O vacancy with added H near the amorphous SiO2/amorphous InGaZnO4 interface (model 2), distance from interface 1 into the amorphous InGaZnO4: 2.3 Å
functional: TASK
remark: one site in one model; shallow levels aren't counted; the passivant doesn't stay bonded at the defect; a nearby site is lower; a lower state of another sort isn't counted; includes a wider rearrangement of the stack
charge state stable throughout the band gap of amorphous InGaZnO4: 3 e